Calculated properties

- Zr3Sn in Pm-3m, (111) surface, 10.2 Å film: HSE06 hybrid DFT density of states within about 0.2 eV of the Fermi energy 0.870 states/eV per atom
- IrNi<sub>5</sub> in C2/m, monoclinic, neutral Ir-on-Ni antisite defect (Ir<sub>Ni</sub>) (site 1 of 3), in the iridium-rich limit, using a cell of 36 atoms: r2SCAN meta-GGA formation energy 0.10 eV
- Ta5CdS12 in P31m, middle pair: r2SCAN-L (remark: doubtful: it includes the strain energy of another functional's geometry) E(pair) − E(isolated defects) -1.016 eV
- Ta2WMoS8 in Imm2, Br substituting for S (site 4 of 4), 1 in 16: r2SCAN+D3(BJ) substitutional energy 1.01 eV
- Mg2Pb5Se7 in P-1, Na substituting for Mg, 1 in 4: r2SCAN meta-GGA lattice constant a 4.218 Å, b-axis length 7.355 Å, lattice parameter c 12.83 Å, average of the 6 shortest interatomic distances from the doping site 3.017 Å, volumetric strain based on volume per atom 0.331 %
- Ru: WC density of states within about 0.4 eV of the Fermi energy 0.814 states/eV per atom
- Sr<sub>3</sub>SeTe<sub>2</sub> in C2/m, monoclinic, S incorporated on the Se sublattice (S<sub>Se</sub>), sublattice concentration 1/5: HSE06 hybrid DFT calculated largest spacing between adjacent energy levels near the Fermi level 2.527 eV, calculated HOMO-LUMO gap 2.527 eV
- Cs2UBr6 in Fm-3m, neutral Cs vacancy, 36-atom cell: PBEsol0 calculated HOMO-LUMO gap 1.724 eV, net spin magnetic moment per cell 7 μ_B, largest on-site spin moment 1.849 μ_B
- Ba3SrPt3 in R-3: DFT-LDA density of states within about 0.4 eV of the Fermi energy 0.466 states/eV per atom
- SrHgPb in P6<sub>3</sub>mc, hexagonal, (11-20) surface plane, 10.0 Å slab: HSE06 hybrid DFT calculated band-gap energy 0.20 eV
- HfMoO4 in I41/amd: WC calculated largest spacing between adjacent energy levels near the Fermi level 0.790 eV, calculated HOMO-LUMO gap 0.790 eV
- Y3As2PO12 in C222: r2SCAN meta-GGA formation energy from the elements -2.63 eV/atom
- NbWCrMn in F-43m, cubic, neutral W vacancy (V<sub>W</sub>), 32-atom cell, chemical potentials of the pure elements: r2SCAN+rVV10 (remark: doubtful: it includes the strain energy of another functional's geometry) formation energy 4.11 eV
- ZrTiPt2Si2 in Pmc21, (010) surface, 7.4 Å film: v2-sregTM density of states within about 0.2 eV of the Fermi energy 0.835 states/eV per atom
- SiO<sub>2</sub> in I-42d, tetragonal, Fe incorporated on the Si sublattice (Fe<sub>Si</sub>), dopant: Fe, 25%: HSE06 hybrid DFT (remark: doubtful: the cells may differ in a second way, such as a distortion that only some of them made, so their differences needn't come from the stated change) calculated largest spacing between adjacent energy levels near the Fermi level 2.552 eV, calculated HOMO-LUMO gap 1.152 eV, largest on-site spin moment 3.553 μ_B [experiment: undoped SiO2 (phase not stated): band gap 9.0 eV (300 K)]
- Hf<sub>2</sub>GeSb in R3m, rhombohedral, Bi incorporated on the Sb sublattice (Bi<sub>Sb</sub>), sublattice concentration 1/13: r2SCAN meta-GGA density of states within about 0.4 eV of the Fermi energy 0.470 states/eV per atom
- In5AlAs2Sb4 in Pmm2, neutral In-on-Sb antisite (site 4 of 4), 24-atom cell: HSE06 hybrid DFT density of states within about 0.4 eV of the Fermi energy 0.335 states/eV per atom
- RuGa<sub>2</sub> in Fddd, orthorhombic: HSE03 calculated band-gap energy 0.42 eV [experiment: band gap 0.42 eV]
- Cr<sub>3</sub>N<sub>2</sub> in R-3c, rhombohedral, (0001) surface plane, 7.1 Å slab: r2SCAN meta-GGA density of states within about 0.2 eV of the Fermi energy 0.909 states/eV per atom
- 2H-TaSe<sub>2</sub>, O incorporated on the Se sublattice (O<sub>Se</sub>), sublattice concentration 1/16: r2SCAN meta-GGA (remark: doubtful: the cells may differ in a second way, such as a distortion that only some of them made, so their differences needn't come from the stated change) density of states within about 0.4 eV of the Fermi energy 0.573 states/eV per atom
- Ga<sub>2</sub>BiSb in P-4m2, tetragonal: SOGGA11-X calculated band-gap energy 0.41 eV
- Mg<sub>3</sub>Y<sub>3</sub>AuAgCu in P3, trigonal, neutral Ag-on-Mg antisite defect (Ag<sub>Mg</sub>), cell size N<sub>atoms</sub> = 27: DFT (PBEsol) density of states within about 0.4 eV of the Fermi energy 0.789 states/eV per atom
- CoAl<sub>3</sub> in P4<sub>2</sub>/mnm, tetragonal, (1 0 0) surface plane, 9.3 Å slab: DFT (PBEsol) surface formation energy 2.11 J m-2
- YTaN<sub>2</sub> in Pnma, orthorhombic, (0 1 0) surface plane, 4.8 Å slab: r2SCAN+SOC (remark: doubtful: it includes the strain energy of another functional's geometry) surface formation energy 2.13 J m-2
- MgPdF4 in Cmmm, (010) surface, 6.7 Å film: r2SCAN meta-GGA work function Φ 7.22 eV
- AlCu, film with its surfaces parallel to the (010) planes, with a thickness of about 8 Å, orientation given in the ordered crystal's own axes: DFT (PBEsol) lattice constant a 2.840 Å, b-axis length 4.873 Å, mean nearest-neighbor separation 2.496 Å, thickness excluding van der Waals radii 6.088 Å
- Co<sub>5</sub>CuAl<sub>6</sub> in Cmmm, orthorhombic, (0 1 0) surface plane, 18.2 Å slab: DFT-LDA work function Φ 4.77 eV
- MgZn<sub>4</sub>Se<sub>4</sub>Te in Imm2, orthorhombic, (1 0 0) surface plane, 8.2 Å slab: HSEsol ionization potential 6.03 eV
- KBiSTe in R3m, rhombohedral: r2SCAN+D3(BJ)+SOC (remark: doubtful: it includes the strain energy of another functional's geometry) formation energy from the elements -0.78 eV/atom
- Hf<sub>2</sub>Zr<sub>5</sub>NbN<sub>8</sub> in P2/m, monoclinic, Pb incorporated on the Hf sublattice (Pb<sub>Hf</sub>), sublattice concentration 1/4: DFT (PBEsol) density of states within about 0.4 eV of the Fermi energy 0.323 states/eV per atom
- Be<sub>2</sub>Re, film with its surfaces parallel to the (10-10) planes, with a thickness of about 11 Å: HSE06 hybrid DFT work function Φ 4.61 eV
- BaMg<sub>2</sub>PtAu in I4mm, tetragonal, (1 0 0) surface plane, 8.7 Å slab: DFT (PBEsol) calculated band-gap energy 0.00 eV